First-principles data

compound	symmetry	case	method	remark	result	expt.
cubic Be6Mn2FeNi20	No. 225	-	PBE	-	atomic volume 10.4 A^3/atom	-
wurtzite beryllia	-	uniaxial [11-20] strain of +2%	PBEsol	-	⟨ε⊥⟩ -0.407 %	-
rhombohedral LaLuScAlO6	No. 146	-	WC	doubtful	hole effective mass mh* harmonically averaged over directions 1.351 mₑ	-
orthorhombic InGaTe2	No. 23	-	MACE-MPA-0 (machine-learned potential)	-	atomic volume 31.3 A^3/atom	-
trigonal Cd4Mg2SeS5	No. 156	-	MACE-MPA-0+D3(BJ) (machine-learned potential)	-	atomic volume 24.8 A^3/atom	-
NaInO2	R-3m	-	PBE	without LO-TO splitting	highest phonon wavenumber at q = 0 (without LO–TO splitting) 460 cm⁻¹	-
ZrSnO4	Cmmm	-3% biaxial strain in the (010) plane, other dimensions held	rigid-ion Morse (force field)	without LO-TO splitting	highest phonon wavenumber at q = 0 (without LO–TO splitting) 992 cm⁻¹	-
orthorhombic HfTi2VSi4	No. 47	-	BLYP	-	electronic density of states near the Fermi level (within about 0.2 eV) 0.611 states/eV per atom	-
monoclinic Pd3Ru2NiSi3	No. 6	-	SevenNet-l3i5 (machine-learned potential)	-	formation energy per atom -0.56 eV atom⁻¹	-
HfTiN2	Pmmn	+3% biaxial strain in the (001) plane, other dimensions held	PET-OMat-S (machine-learned potential)	-	ΔE vs. the undeformed cell 34.60 meV/atom; mean in-plane stress σ∥ (positive = tensile) 16.02 GPa	-
tetragonal CoPd	No. 123	-	WC	-	electronic density of states near the Fermi level (within about 0.2 eV) 1.206 states/eV per atom; average band velocity magnitude at EF 3.305 10⁵ m/s; spin polarization near the Fermi level -75.06 %; largest atomic spin magnetic moment 1.910 Bohr magnetons	CoPd (phase not stated): ordered moment 2 μB (for Co, neutron diffraction)
NaSr2LaTi4O12	P-42m	+1.6% biaxial strain in the (001) plane, other dimensions held	HSE03	-	calculated minimum direct band gap 2.974 eV	-
orthorhombic HfSnO4	No. 30	-	PBE	doubtful: it includes the strain energy of another functional's geometry	formation energy per atom -2.52 eV atom⁻¹	-
beta-quartz silicon dioxide	-	under 10 GPa	PBE	-	calculated band gap 5.74 eV	SiO2 (amorphous, fused silica) at ambient pressure: band gap 8.9 eV
hexagonal TaWS4	No. 187	-	rVV10	-	formation energy per atom -1.01 eV atom⁻¹	-
CaEuAl8	Cmmm	-	PBEsol	-	magnetization M 0.70 μ_B/atom	-